Simulation summary

Within DFT-PBE, monoclinic NiFe (Cm, no. 8) is found to have a smallest first-neighbour distance of iron of 2.480 Å and a longest Fe–X distance (X = first-shell neighbor) of 2.563 Å.